r2SCAN meta-GGA gives Au$_4$Zn$_2$Sn$_3$ (space group C2/m) a main component V$_{zz}$ of the EFG tensor at Zn of 6.52 ×10²¹ V/m², a (V$_{xx}$ − V$_{yy}$)/V$_{zz}$ at the Zn site of 0.23, a magnitude of e²qQ/h at the Zn site of 19.2 MHz and a maximum zinc nuclear quadrupole resonance (NQR) frequency of 5.71 MHz.
r2SCAN meta-GGA predicts that Mn3Ge (space group Pm-3n) (remark: metallic, and in good metals electrons carry most of the heat) has a K/μ of 1.23, a longitudinal acoustic velocity of 4.83 km s⁻¹, a speed of sound (transverse waves) of 3.01 km s⁻¹, a mean sound velocity v$_m$ of 3.32 km s⁻¹, a θ$_{Debye}$ of 410 K and a minimum phonon thermal conductivity of 1.0 W/mK.
r2SCAN meta-GGA predicts that BiAlO$_3$ (space group Pmc2$_1$) has an oxygen 2p occupation number per atom of 5.1 and a centroid of the occupied O 2p PDOS (E$_{VBM}$ = 0) of -2.73 eV.
r2SCAN shifted to the HSE06 gap gives SrCuScS3 (space group Cmcm) a calculated onset energy in excess of the band gap E$_g$ of 0.66 eV, a direct absorption edge (α = 10 μm⁻¹) of 3.26 eV, a 589 nm absorption coefficient due to k-conserving transitions of 0.00 per μm and an ideal solar conversion efficiency of a 0.5 micron thick PV cell without phonon-assisted absorption of 11.3 %.
r2SCAN meta-GGA gives C$_{12}$H$_8$O$_4$N$_2$ (space group P$\bar{1}$) an E$_g$ (r2SCAN, no SOC) of 2.55 eV.
r2SCAN meta-GGA gives La$_2$Pd$_3$CuSb$_4$ (space group P$\bar{4}$m2) a main component V$_{zz}$ of the EFG tensor at La of 2.66 ×10²¹ V/m², a (V$_{xx}$ − V$_{yy}$)/V$_{zz}$ at the La site of 0.63, a magnitude of e²qQ/h at the La site of 13.2 MHz, a maximum lanthanum nuclear quadrupole resonance (NQR) frequency of 2.72 MHz, a main component V$_{zz}$ of the EFG tensor at Cu of -0.83 ×10²¹ V/m² and a (V$_{xx}$ − V$_{yy}$)/V$_{zz}$ at the Cu site of 0.00.
r2SCAN meta-GGA predicts that LaRu$_2$SnP (space group P4/nmm) has a DOS at the Fermi level (SOC included) of 0.70 per eV per atom.
r2SCAN+rVV10 predicts that Y$_6$PtAs$_2$Te$_3$ (space group C2/m) has a DOS at the Fermi level (SOC included) of 0.48 per eV per atom.